{"compound": "amorphous InGaZnO4", "system": "Ga atom (bonded to 5 O; 3.80 Å from the defect) at an O vacancy holding one H (charge -1; as H on metal; the missing O was bonded to 1 In, 1 Ga and 1 Zn; nearest metals In at 1.9 Å, Ga at 2.1 Å, Zn at 2.1 Å, Ga at 2.8 Å and Ga at 3.2 Å)", "method": "r²SCAN", "remark": "such values missed their lab check; a learned potential made the glass; it may ionize in a larger cell; metals trap two of the electrons, and in HSE06 such forms are almost never as stable as charge +1", "⁷¹Ga QCC (C_Q) [MHz]": -17.8, "asymmetry ηQ of the quadrupole coupling tensor": 0.71}
{"compound": "Ga2O3 (amorphous)", "system": "Ga atom (bonded to 5 O; 3.44 Å from the defect) at interstitial H (charge +1; as a hydroxyl; nearest metals Ga at 2.5 Å, Ga at 2.6 Å, Ga at 2.6 Å, Ga at 3.2 Å and Ga at 3.3 Å)", "method": "HSE06 on r2SCAN geometries", "remark": "such values missed their lab check; a learned potential made the glass", "⁷¹Ga QCC (C_Q) [MHz]": -21.3}